Simulation summary

## NaCu2NbS4 [#40]
HSE06 with spin-orbit coupling results
share of Rashba's pattern in the valence edge's spins in HSE06: 0.00 %

## Cu3NbSe2S2 [#35]
HSE06 with spin-orbit coupling results
share of Rashba's pattern in the valence edge's spins in HSE06: 74 %